DD-PBE0 on HSE06 geometries predicts that the B-vacancy pair (B_Ga–Vac_Ga) in wurtzite GaN (charge -2, spin 1/2, about C1 symmetry, nucleus: Ga with 4 N at 1.93 to 2.00 Å, 2.0 Å from the atom with the most spin) (remark: the isotropic part lacks core polarization) has an A_iso(⁶⁹Ga) of -90.7 MHz and an axial hyperfine coupling constant b of ⁶⁹Ga (with A∥ = a + 2b) of -2.79 MHz.